Calculated properties

hybrid DFT (HSE06) gives Al on Y's site next to Zr on Y's site in cubic Y2O3 [Ia-3] (in its lowest form at each charge) (remark: the supercell may bias an open shell's anisotropy; unreliable, as a carrier is only weakly bound; not checked against measurements) a slope of the formation energy with tensile biaxial strain in the (001) plane (charge 0, minimum over orientations) of 54 meV/%, a slope of the formation energy with tensile biaxial strain in the (001) plane (charge 0, maximum over orientations) of 209 meV/%, a slope of the formation energy with tensile strain under uniaxial stress along [110] (charge 0, minimum over orientations) of -27 meV/% and a slope of the formation energy with tensile strain under uniaxial stress along [110] (charge 0, maximum over orientations) of 131 meV/%.
DFT (r2SCAN) gives Hf-site Sr neighboring Hf-site Ta in polar orthorhombic HfO2 [Pca2_1] (global-minimum configuration found for each charge state) (remark: the supercell may bias an open shell's anisotropy; not checked against measurements) a slope of the formation energy with tensile biaxial strain in the (001) plane (charge -2, Fermi level at the valence band top) of -233 meV/% and a slope of the formation energy with tensile strain under uniaxial stress along [100] (charge -2, Fermi level at the valence band top) of -19 meV/%.
hybrid DFT (HSE06) predicts that Ga-site Fe neighboring Ga-site Ge in beta-Ga2O3 [C2/m] (global-minimum configuration found for each charge state) (remark: the supercell may bias an open shell's anisotropy; not checked against measurements) has a slope of the formation energy with tensile biaxial strain in the (001) plane (charge +1, Fermi level at the valence band top) of -18 meV/% and a slope of the formation energy with tensile strain under uniaxial stress along [100] (charge +1, Fermi level at the valence band top) of -10 meV/%.
hybrid DFT (HSE06) predicts that C on Al's site next to a vacancy of Al in α-Al2O3 [R-3c] (in its lowest form at each charge) (remark: the supercell may bias an open shell's anisotropy; not checked against measurements) has a slope of the formation energy with tensile biaxial strain in the (001) plane (charge -1, Fermi level at the valence band top) of -57 meV/%, a slope of the formation energy with tensile strain under uniaxial stress along [100] (charge -1, Fermi level at the valence band top, minimum over orientations) of -45 meV/% and a slope of the formation energy with tensile strain under uniaxial stress along [100] (charge -1, Fermi level at the valence band top, maximum over orientations) of 12 meV/%.
DD-r2SCAN predicts that N on O's site next to N on O's site in monoclinic ZrO2 [P21/c] (in its lowest form at each charge) (remark: the spin is unsure; the supercell may bias an open shell's anisotropy; not checked against measurements) has a slope of the formation energy with tensile biaxial strain in the (001) plane (charge +2, Fermi level at the valence band top) of -34 meV/% and a slope of the formation energy with tensile strain under uniaxial stress along [100] (charge +2, Fermi level at the valence band top) of 8 meV/%.
hybrid DFT (HSE06) predicts that Al on Ge's site next to Al on Ge's site in rutile GeO2 [P42/mnm] (in its lowest form at each charge) (remark: the supercell may bias an open shell's anisotropy; not checked against measurements) has a slope of the formation energy with tensile biaxial strain in the (001) plane (charge 0) of -19 meV/% and a slope of the formation energy with tensile strain under uniaxial stress along [100] (charge 0) of -5 meV/%.
DD-r2SCAN gives Sc on Hf's site next to Ta on Hf's site in HfZrO4 [Pc] (an ordered alloy, in its lowest form at each charge) (remark: the supercell may bias an open shell's anisotropy; not checked against measurements) a slope of the formation energy with tensile biaxial strain in the (001) plane (charge -1, Fermi level at the valence band top) of 31 meV/% and a slope of the formation energy with tensile strain under uniaxial stress along [100] (charge -1, Fermi level at the valence band top) of 39 meV/%.